First-principles data

With r2SCAN meta-GGA, we obtain for Mn substituting for Ru (Mn(Ru)) in RuTi in Pm-3m, #221 a QTAIM atomic charge q(Mn) of -0.78 e, a Mn site moment, m(Mn) of 0 μB, a trace of the relaxation volume tensor of -2.5 Å3, a d_min(Mn-Ti) of 2.62 angstrom and a d_min(Mn-Ru) of 3.06 angstrom.

With r2SCAN meta-GGA, we obtain for Mn(i) migration in Ta4N3 in I4/mmm, #139 (vacancy-ordered B1 superstructure) a QTAIM (Bader) net atomic charge of Mn at the saddle point of -0.23 e, a Mn magnetic moment at the saddle point of 0 μB, a relaxation volume ΔV_rel at the transition state of 20.0 Å3, a closest Mn-N contact in the saddle-point configuration of 1.87 angstrom and a closest Mn-Ta contact in the saddle-point configuration of 2.08 angstrom.

With r2SCAN meta-GGA, we obtain for Mn substituting for N (Mn(N)) in tantalum(III) nitride (TaN) in P-6m2, #187 a QTAIM atomic charge q(Mn) of -0.72 e, a Mn site moment, m(Mn) of 0 μB, a trace of the relaxation volume tensor of 10.6 Å3, a d_min(Mn-N) of 2.10 angstrom and a d_min(Mn-Ta) of 2.24 angstrom.

With r²SCAN on r²SCAN+rVV10 geometries, we obtain for a Mn atom (in C3MnO3; bonded to 3 C, and to 2 O of the surface) of the adsorbed product of the step O-H* + Mn(MeCp)(CO)3 → O-Mn(CO)3* + MeCpH on silanol-terminated SiO2 (α-cristobalite, (101) face) with 4.9 single ≡Si–OH sites per nm² (0.61 nm⁻² coverage) (remark: the product may have lower forms) an atoms-in-molecules (AIM) charge on Mn in the ground state of 1.21 e, a Bader charge on Mn in the core-hole state, including the charge of the hole of 1.12 e and a number of electrons gained by the adsorbate on core-hole formation from Bader analysis, which overestimates the charge transfer of 0.28.

With r2SCAN meta-GGA, we obtain for Mn diffusing by the vacancy mechanism in niobium subnitride (Nb2N) in P-31m, #162 (substitutional on the Nb site, paired with V_Nb) a manganese Bader net charge in the minimum-energy state of 0.62 e, a local magnetic moment on Mn in the most stable configuration of 3.39 μB, a relaxation volume in the lowest-energy state of -6.8 Å3 and a minimum Mn-N distance in the ground state of 2.10 angstrom.

With r2SCAN meta-GGA, we obtain for interstitial Mn in W2C in P-31m a QTAIM atomic charge q(Mn) of 0.23 e, a Mn site moment, m(Mn) of 2.07 μB, a trace of the relaxation volume tensor of 10.9 Å3, a d_min(Mn-C) of 2.07 angstrom and a d_min(Mn-W) of 2.44 angstrom.

Calculations on Mn diffusing by the vacancy mechanism in niobium(III) nitride (NbN) in P-6m2, #187 (substitutional on the N site, paired with V_N) with r2SCAN meta-GGA yield a manganese Bader net charge in the minimum-energy state of -0.87 e, a local magnetic moment on Mn in the most stable configuration of 0 μB, a relaxation volume in the lowest-energy state of 9.1 Å3, a minimum Mn-N distance in the ground state of 2.11 angstrom and a minimum Mn-Nb distance in the ground state of 2.20 angstrom.